DFT results

r²SCAN gives interstitial Mn in HfO2 (space group P42/nmc) (remark: this charge state isn't settled) a nearest-neighbor Mn-O distance (charge state +7) of 1.82 Å, a nearest-neighbor Mn-O distance (charge state +6) of 1.82 Å, a nearest-neighbor Mn-O distance (charge state +4) of 1.85 Å, a nearest-neighbor Mn-O distance (charge state +3) of 1.86 Å, a nearest-neighbor Mn-O distance (charge state 0) of 2.15 Å and a nearest-neighbor Mn-O distance (charge state -2) of 2.01 Å.